Computed values

Crystal & Case & Method & Result \\
\hline
gaseous AuCl & name: gold monochloride & ωB97M-V without VV10//ωB97X-D3(BJ) & dipole moment 4.24 D \\
isolated Mg⁰–I⁰ atom pair & lowest electronic state found, positive when I carries the partial positive charge & scalar-relativistic r2SCAN & dipole moment (1.8 Å apart) -0.18 D; dipole moment (2 Å apart) -0.79 D; dipole moment (2.2 Å apart) -1.54 D; dipole moment (2.4 Å apart) -2.41 D \\
isolated F⁰–Cu⁰ atom pair & lowest electronic state found, positive when Cu carries the partial positive charge & scalar-relativistic r2SCAN & dipole moment (0.45 Å apart) -0.76 D; dipole moment (0.5 Å apart) -1.22 D; dipole moment (0.6 Å apart) -1.98 D; dipole moment (0.7 Å apart) -2.38 D; dipole moment (0.8 Å apart) -2.14 D; dipole moment (0.9 Å apart) -1.35 D \\
gaseous Ta(NEtMe) & name: (ethylmethylamido)tantalum & ωB97M-V without VV10//ωB97X-D3(BJ) & dipole moment 1.52 D \\
isolated Cd⁰–Sb⁰ atom pair & lowest electronic state found, positive when Sb carries the partial positive charge & scalar-relativistic r2SCAN & dipole moment (2.4 Å apart) -3.25 D; dipole moment (2.6 Å apart) -0.15 D; dipole moment (2.8 Å apart) -0.39 D \\
gaseous Al(C8H19N2)Cl2 (C8H19N2 has SMILES CN(C)CC[N-]C(C)(C)C) & from the crystal with space group P21, 2 formula units per primitive cell & rev-vdW-DF2 & dipole moment 5.81 D; mean Al-Cl bond length 2.144 Å; mean Al-N bond length 1.917 Å \\
gaseous Rh(OAc) & name: (acetato)rhodium & ωB97M-V without VV10//ωB97X-D3(BJ) & dipole moment 2.34 D \\
isolated Si⁰–Y⁰ atom pair & lowest electronic state found, positive when Y carries the partial positive charge & scalar-relativistic r2SCAN & dipole moment (0.5 Å apart) 2.86 D; dipole moment (0.6 Å apart) 4.64 D; dipole moment (0.7 Å apart) 4.76 D; dipole moment (0.8 Å apart) 4.55 D; dipole moment (0.9 Å apart) 3.82 D; dipole moment (1 Å apart) 3.44 D \\
gaseous OsMe4 & name: tetramethylosmium & ωB97M-V without VV10//ωB97X-D3(BJ) & dipole moment 0.00 D \\
gaseous Mo(OC6H5)(CO)2(NO) & - & ωB97X-D3(BJ) & dipole moment 3.15 D \\
gaseous Rh(CNMe) & name: (methyl isocyanide)rhodium & ωB97M-V without VV10//ωB97X-D3(BJ) & dipole moment 1.85 D \\
gaseous In2(C5H9O2)2(Et)4 (C5H9O2 has SMILES [O-]CC1CCCO1) & from the crystal with space group P21/c, 4 formula units per primitive cell, hypothetical packing copied from the Al analogue & rev-vdW-DF2 & dipole moment 0.65 D; mean In-O bond length 2.357 Å; mean In-C bond length 2.184 Å \\
an isolated pair of neutral He and Cu atoms & lowest electronic state found, positive if the Cu end is positive & scalar-relativistic r2SCAN & dipole moment (1.2 Å apart) -2.39 D; dipole moment (1.3 Å apart) -2.34 D; dipole moment (1.4 Å apart) -2.24 D; dipole moment (1.5 Å apart) -2.11 D; dipole moment (1.6 Å apart) -1.96 D; dipole moment (1.8 Å apart) -1.62 D \\
gaseous Hf(cyclo[NSiH2NHSiH2])(MeCp)2(CH3) & - & ωB97X-D3(BJ) & dipole moment 1.67 D \\
isolated Cd⁰–Tl⁰ atom pair & lowest electronic state found, positive when Tl carries the partial positive charge & scalar-relativistic r2SCAN & dipole moment (1.5 Å apart) -0.08 D; dipole moment (1.6 Å apart) 0.44 D; dipole moment (1.8 Å apart) 0.28 D; dipole moment (2 Å apart) 0.13 D; dipole moment (2.2 Å apart) 0.03 D; dipole moment (2.4 Å apart) -0.03 D \\
isolated Sc⁰–As⁰ atom pair & lowest electronic state found, positive when As carries the partial positive charge & scalar-relativistic r2SCAN & dipole moment (0.6 Å apart) -3.41 D; dipole moment (0.7 Å apart) -3.52 D; dipole moment (0.8 Å apart) -4.64 D; dipole moment (0.9 Å apart) -4.27 D; dipole moment (1 Å apart) -3.94 D; dipole moment (1.1 Å apart) -0.75 D \\
gaseous B(NMe2)2(OiPr) & - & PBE0-D3(BJ) & dipole moment 1.05 D; HOMO energy -5.91 eV; calculated HOMO-LUMO gap 5.68 eV; zero-point energy 709.1 kJ/mol; standard entropy at 298 K 490 J/(mol K); harmonic wavenumber of the strongest infrared band 1567 cm-1 \\
an isolated pair of neutral Ca and As atoms & lowest electronic state found, positive if the As end is positive & scalar-relativistic r2SCAN & dipole moment (0.5 Å apart) -3.09 D; dipole moment (0.6 Å apart) -3.49 D; dipole moment (0.7 Å apart) -3.54 D; dipole moment (0.8 Å apart) -3.49 D; dipole moment (0.9 Å apart) -4.41 D; dipole moment (1 Å apart) -4.33 D \\
gaseous TaF3Cl & name: chlorotrifluorotantalum & ωB97M-V without VV10//ωB97X-D3(BJ) & dipole moment 0.28 D \\
gaseous CH3SiH(CH3)SiH3 & - & ωB97X-D3(BJ) & dipole moment 1.17 D \\
gaseous Hf(N(CH3)2)3(OSiH3) & - & ωB97X-D3(BJ) & dipole moment 1.68 D \\
gaseous Cu(triaz) & triaz: 1,3-diisopropyltriazenido & PBE0-D3(BJ) & dipole moment 1.75 D; HOMO energy -5.66 eV; calculated HOMO-LUMO gap 3.85 eV; zero-point energy 533.8 kJ/mol; standard entropy at 298 K 468 J/(mol K); harmonic wavenumber of the strongest infrared band 1436 cm-1 \\
gaseous Pt(OH) & name: hydroxoplatinum & ωB97M-V without VV10//ωB97X-D3(BJ) & dipole moment 2.37 D \\
gaseous Zr(SiMe3)4 & - & PBE0-D3(BJ) & dipole moment 0.15 D; HOMO energy -5.91 eV; calculated HOMO-LUMO gap 3.75 eV; zero-point energy 1160.3 kJ/mol; standard entropy at 298 K 904 J/(mol K); harmonic wavenumber of the strongest infrared band 847 cm-1 \\